Simulation summary

Fe on Ga's site with added H near the interface of amorphous SiO2 on amorphous InGaZnO4, 2.6 Å into the amorphous InGaZnO4 from interface 1 / TASK (remark: one site in one model; one charge is only metastable; the glass itself may hold the carrier; not checked against measurements) / ε(+1/0) − E_VBM, a-InGaZnO₄ 2.98 eV